Simulation summary

When a surface Ni atom (bonded to H and 4 Si, and to Si of the adsorbate; 0.1 Å above the adsorbate-free surface's top heavy atom) beside reacted SiH3Cl (split into SiH3 (on Ni and Si) and Cl (on Si)) on bare NiSi(010), in the setting Pnma, whose b is the shortest axis (coverage 0.89 per nm²) is calculated with PBEsol ΔSCF on r2SCAN+rVV10 geometries (remark: its lab check passed, but had no case like this; the thin slab distorts; the surface is metastable, as it has a lower form; its calibration, in a metal, may not carry over; other products may be lower), the E$_B$(Ni 2p3/2) (E$_F$ = 0, calibrated to one experimental line) is 853.23 eV. When a surface Ni atom (bonded to 6 Al and 4 Ni, and to Se of the adsorbate; level with the adsorbate-free surface's top heavy atom) beside intact adsorbed H2Se on clean (110)-oriented NiAl surface (adsorption density 1.08 nm⁻²) is calculated with r2SCAN ΔSCF on r2SCAN+rVV10 geometries (remark: its lab check passed, but had no case like this; at best metastable, as a reacted form is lower), the E$_B$(Ni 2p3/2) (E$_F$ = 0, calibrated to one experimental line) is 852.74 eV, the XPS chemical shift of Ni 2p3/2 from the substrate component is -0.13 eV, the Ni 2p3/2 XPS shift due to initial-state effects, measured from the substrate's own peak is 0.00 eV and the Ni 2p3/2 final-state shift vs. the substrate line is -0.13 eV.